With ωB97M-V//ωB97X-D3(BJ), we obtain for gaseous Ir(dmae)2⁺ (singlet, cation of: bis(2-dimethylaminoethoxo)iridium) an electronic energy of the triplet state with respect to the singlet state of 0.43 eV.

Calculations on a rhodium substitutional on hafnium (RhHf) in baddeleyite-type hafnium(IV) oxide (net spin 1 μB at charge -2 and 0 μB at charge -3, in a metastable form at charge -2) with r2SCAN (remark: such values missed their lab check) yield a Franck–Condon shift d_FC in charge state -2, from the geometry of charge state -3 of 0.88 eV, a mean number of phonons emitted (Huang–Rhys factor) on relaxing in charge state -2 from the charge -3 geometry of 27, an effective phonon frequency ħΩ for charge state -2 in the -2/-3 configuration coordinate diagram of 26 meV, a Franck–Condon shift d_FC in charge state -3, from the geometry of charge state -2 of 0.86 eV, a mean number of phonons emitted (Huang–Rhys factor) on relaxing in charge state -3 from the charge -2 geometry of 25 and an effective phonon frequency ħΩ for charge state -3 in the -2/-3 configuration coordinate diagram of 26 meV.

Calculations on a symmetric Σ5 [001] tilt grain boundary on the (310) plane of CsCl-type RuAl containing Mg in place of Ru (1.18 solute atoms per nm²) with RPBE (remark: not checked against measurements) yield an E_seg (best site, relative to the matching site in bulk RuAl, negative if bound) of -1.07 eV.

Calculations on L12 Pt3Ag (Pm-3m) with TASK (remark: not checked against measurements) yield a ρ₀λ figure of merit in the constant-mean-free-path approximation of 6.99 ×10⁻¹⁶ Ω m².

With HSE06 ΔSCF on r2SCAN+rVV10 geometries, we obtain for a Cl atom (in Cl3Hf; bonded to Hf; one of 3 alike) of the adsorbed product of the step O-H* + HfCl4 → O-HfCl3* + HCl on dehydrated amorphous SiO2 with strained, exposed Si sites and 1.4 free OH/nm² (coverage 0.69 per nm²) (remark: not checked against measurements; one small patch, and a learned potential made the glass; the surface is metastable, as it has a lower form; the product may have lower forms) an E_B(Cl 2p3/2) − E_B(Cl 2p3/2, Cl bonded to Hf in HfCl4 gas) of -0.76 eV.

With r2SCAN, we obtain for an O atom (bonded to 3 In and 1 Zn; 3.66 Å from the defect) at interstitial H (charge +1; as a hydroxyl; nearest metals In at 2.6 Å, In at 2.6 Å, Ga at 2.7 Å, In at 3.1 Å and Zn at 3.2 Å) in amorphous In-Ga-Zn oxide (In:Ga:Zn = 10:1:1) (remark: such values missed their lab check; a learned potential made the glass; the sign means little, as η is near 1) a ¹⁷O QCC (C_Q) of 1.84 MHz and an EFG asymmetry parameter η of 0.97.

With rev-vdW-DF2, we obtain for WO2Br* → WOBr* + O* on W(110) (remark: this method missed its lab check) a reaction barrier measured from the adsorbed reactant of 0.17 eV.

Calculations on polar orthorhombic (Pca21) HfO2 with Sc on 6.25% of the cation sites and F on 3.12% of the anion sites (stress-free, one quasi-random Hf30Sc2O62F2 cell, single domain, axis 1 the long one and 3 along the polarization as counted from fluorite) with r2SCAN+rVV10 (remark: not checked against measurements) yield an elastic stiffness constant C44 of 96 GPa, an elastic stiffness constant C55 of 97 GPa and an elastic stiffness constant C66 of 136 GPa.

Calculations on the gas-phase reaction Zr(NMe2)4(NH2Me) → Zr(NMe2)4 + MeNH2 with a collision-limit estimate on CCSD(T)//PBE0-D3(BJ) (remark: not checked against measurements) yield an upper-bound log10 k(p→∞) at 200 °C, with k in s⁻¹ of 12.3.

With transition-state theory on PBE0-D3(BJ), we obtain for the gas-phase reaction WEt6 + NH3 → WEt5(NH2) + C2H6 (remark: not checked against measurements; the barrier from the reactants' complex may be much higher) a log10 of the pseudo-first-order rate coefficient (s⁻¹) at 200 °C under 100 Pa of the co-reactant of -5.1, a log10 of the pseudo-first-order rate coefficient (s⁻¹) at 300 °C under 100 Pa of the co-reactant of -3.8 and a log10 of the pseudo-first-order rate coefficient (s⁻¹) at 400 °C under 100 Pa of the co-reactant of -2.8.

Calculations on a C atom (in C2H5; bonded to 2 H and C, and to 2 Ru of the surface) of reacted EtI (split into C2H5 (on Ru) and I (on Ru)) on clean Ru(0001) surface (coverage 0.99 per nm²) with r2SCAN ΔSCF on r2SCAN+rVV10 geometries (remark: not checked against measurements; other products may be lower) yield a core-level C 1s binding-energy shift (relative to C bonded to 2 H, C and I in gaseous EtI, after adding the adsorbate-free surface's work function) of -2.64 eV, an initial-state part of the C 1s shift (relative to C bonded to 2 H, C and I in gaseous EtI, after adding the adsorbate-free surface's work function) of 0.36 eV and a final-state (screening) part of the C 1s shift (relative to C bonded to 2 H, C and I in gaseous EtI, after adding the adsorbate-free surface's work function) of -3.00 eV.

Calculations on gaseous TiClBr2⁻ (triplet, anion of: dibromochlorotitanium) with B2GP-PLYP-D3(BJ)//ωB97X-D3(BJ) (remark: the singlet is spin-contaminated, so the true gap is probably about twice this) yield a singlet–triplet splitting ΔE_ST (singlet minus triplet, no ZPE) of 0.34 eV.

With HSE06, we obtain for fluorine substituting for oxygen in amorphous indium gallium zinc oxide (In:Ga:Zn = 2:1:1) (at an O site originally bonded to Ga at 1.86 Å, Ga at 1.88 Å, Zn at 2.10 Å, In at 2.14 Å) (remark: a learned potential made the glass; not checked against measurements; one site in one model) a V_O filling energy per ½F2 (charge 0 vacant, +1 occupied, ε_F at the CBM, negative if energy is released) of -4.17 eV and a V_O filling energy per ½F2 (charge +2 vacant, +1 occupied, ε_F at the CBM, negative if energy is released) of -4.36 eV.

With HSE06 on r2SCAN+rVV10 geometries, we obtain for a free-standing (011) film of 5 cation layers cut from monoclinic (P21/c) Hf0.5Zr0.5O2 (Hf and Zr in alternate planes, bare) (remark: not checked against measurements) a surface energy (mean of both faces) of 1.68 J m⁻², an energy above the bulk monoclinic (P21/c) polymorph of 787.9 meV per cation and a magnitude of the vacuum potential step across the slab of 0.42 eV.

With RPBE on r2SCAN geometries, we obtain for Co migration by the vacancy mechanism in HfN (Fm-3m) (on N's site, paired with a vacancy of N) (remark: not checked against measurements; activation energies built on it missed their lab check) an activation energy for migration in three dimensions of 2.77 eV and a peak energy of the highest impurity–vacancy exchange step, measured from the most strongly bound impurity–vacancy pair of 2.77 eV.

With LAK + Landauer transport, we obtain for the asymmetric Σ75 grain boundary (3 -4 0)/(2 -11 10) (52.2°) of Cu (fcc) with H at the interface (lowest arrangement found, 4.17 solute atoms per nm²) (remark: the same calculation in r2SCAN missed its lab check on pure metals' clean boundaries; the solute changed the boundary's structure; may depend on the cell's size; may not be converged) a change in specific resistance relative to the clean grain boundary of 0.073 fΩ m², an area-specific resistance of 0.275 fΩ m², a mean electron reflection probability of 24.3 % and a conductance per area from the Landauer formula of 0.8831 ×10¹⁵ S/m².

With r2SCAN, we obtain for an aluminum substitutional on zirconium (AlZr) in monoclinic zirconium(IV) oxide (net spin 1 μB at charge 0 and 0 μB at charge -1) (remark: the same atoms are lower as another defect; such barriers missed their lab check, and real ones can be far lower) a classical electron-capture energy barrier from the crossing of the configuration-coordinate curves, initial charge 0 of 1.72 eV.

With r2SCAN-D4/SMD//B3LYP-D4, we obtain for the aqueous cleavage of the Si-O bond of SiF3-OSiH3 (a cluster model of SiO2) by HO2⁻ (keeping its O-O bond) (3 further explicit waters, etchant at 1 mol/L, associative path) (remark: this method missed its lab check; the change with temperature is unreliable) a log10(k_Eyring/s⁻¹) per bond at 80 °C with 1 mol/L etchant of 5.5.

Calculations on a Zn atom (bonded to 4 O; 3.84 Å from the defect) at an O vacancy (charge +2; the missing O was bonded to 3 In and 2 Zn; nearest metals Zn at 2.2 Å, In at 2.4 Å, In at 2.4 Å, Zn at 2.4 Å and In at 2.6 Å) in amorphous In-Zn oxide (In:Zn = 1:2) with r2SCAN (remark: such values missed their lab check; a learned potential made the glass) yield a ⁶⁷Zn quadrupolar coupling constant C_Q of 31.4 MHz and an EFG asymmetry parameter η of 0.23.

Calculations on the gas-phase dissociative ionization e⁻ + TiO(OH)2 → TiO(OH)⁺ + OH + 2 e⁻ with ωB97M-V//ωB97X-D3(BJ) (remark: not checked against measurements) yield a 0 K thermochemical threshold energy of 12.38 eV.

With r2SCAN, we obtain for an O atom (bonded to 1 In and 2 Zn; 3.69 Å from the defect) at an O vacancy holding two H (charge +2; as one H on metal and a hydroxyl; the missing O was bonded to 3 Zn; nearest metals Zn at 1.8 Å, Zn at 2.2 Å, Zn at 2.5 Å, Zn at 3.2 Å and In at 3.7 Å) in amorphous InGaZnO4 quenched at 270 K/ps (remark: such values missed their lab check; a learned potential made the glass) a ¹⁷O QCC (C_Q) of 4.66 MHz and an EFG asymmetry parameter η of 0.66.

Calculations on vacancy-mediated silver diffusion in trigonal tantalum heminitride (Ta2N) (P-31m) (on Ta's site, paired with a vacancy of Ta, rich limits set by the pure elements or spontaneous vacancies, ignoring other compounds) with RPBE on r2SCAN geometries (remark: the same calculation in r2SCAN missed its lab check; diffusion in real samples may be far faster) yield a Q with thermal equilibrium vacancies (Ta-rich limit) of 5.67 eV and a Q with thermal equilibrium vacancies (N-rich limit) of 4.49 eV.

With HSE06, we obtain for an iron substitutional on indium (FeIn) in cubic diindium trioxide (charge +1, spin 2, on the In site with 6 O at a mean 2.19 Å, about C2 symmetry, nucleus: O with 1 Fe at 1.87 Å and 3 In at 2.29 to 2.39 Å, 1.87 Å from the atom with the most spin, mean of 2 alike) a ¹⁷O A-tensor eigenvalue of smallest magnitude of 4.92 MHz, a principal component of A(¹⁷O) with the second-largest magnitude of -8.57 MHz, a principal component of A(¹⁷O) with the largest absolute value of -13.4 MHz and a core spin-polarisation contribution to A_iso(¹⁷O) of -0.96 MHz.

Calculations on the reaction Ru(EtCp)* + H2 → RuH(EtCp)* + H* (with that H on an atom that held the fragment) on O-bound (ethylcyclopentadienyl)ruthenium fragment from the reaction of (EtCp)2Ru with surface O-H (byproduct EtCpH) on amorphous Al2O3 having 7.2 OH per nm² (1.11 nm² cell, gas at 10 Pa) with transition-state theory on r2SCAN+rVV10 (remark: not checked against measurements; one patch of a glass that a learned potential made; the adsorbed molecule has a nearly broken bond; the slab has a lower form) yield an activation energy for reaction out of the adsorbed state from the Arrhenius equation at 250 °C of 0.79 eV, a log10 of the forward prefactor in s⁻¹ at 250 °C, with the adsorbed state as the initial state of 13.1, a log10[k(250 °C)/s⁻¹] for the adsorbed precursor state reacting of 5.5 and a log10 of the forward turnover frequency in s⁻¹ at 250 °C, neglecting the reverse reaction of -3.9.